Calculated properties

| formula | system | method | result | experimental value |
|---|---|---|---|---|
| AlN (aluminium nitride) | at p = 10 GPa | PBEsol | elastic constant C33 381.5 GPa; elastic constant C44 114.2 GPa; Poisson's ratio (Hill average) 0.286; longitudinal speed of sound in a polycrystal 10.84 km/s; transverse speed of sound in a polycrystal 5.931 km/s; elastic Debye temperature 914.0 K | AlN (P63mc) at ambient pressure: C44 = 118 GPa, Poisson's ratio = 0.24 (ceramic), longitudinal speed of sound = 10500 m/s (ceramic); AlN (hexagonal, P63mc) at ambient pressure: C33 = 395 GPa (single crystal, 298 K); AlN (wurtzite, P63mc) at ambient pressure: transverse speed of sound = 6333 m/s, Debye temperature = 962 K (for T < 300 K) |
| GaP (gallium monophosphide) | (001) plane strained biaxially by -2.4% | PBE0@PBE | computed smallest direct gap 3.633 eV | unstrained GaP (F-43m): smallest direct gap = 2.78 eV (298 K, at zone centre) |